Computed values

Within GGA-PBEsol, the (110) surface of VCo3Ga2 in P4/mmm (3.8 Å film) is found to have a work function of 4.6 eV. Within r2SCAN meta-GGA, the (10-10) surface of Sc6RuGe2 in P-62m (12.5 Å film) is found to have a work function of 3.0 eV. Within r²SCAN+rVV10, the (110) surface of Fe4Pt in I4/m (9.2 Å film) is found to have a work function of 3.8 eV. Within optB86b-vdW, the (100) surface of MnAlSi in P4/nmm (9.5 Å film) is found to have a work function of 4.7 eV. Within WC, a (100)-oriented ScGeO surface in P4/nmm, #129 (slab thickness = 5.5 Å) is found to have a work function of 3.3 eV. Within HSE06 hybrid DFT, the (100) surface of ZrAuCu in I4mm (6.8 Å film) is found to have a work function of 3.7 eV. a (110)-oriented Al$_2$FeMn surface in Fm$\bar{3}$m, #225 (slab thickness = 4.1 Å) was studied in HSE06 hybrid DFT (remark: doubtful), where its work function equals 4.3 eV. Within GGA-PBEsol, the (110) surface of Sr4AuGa in P4/mmm (10.9 Å film) is found to have a work function of 2.7 eV.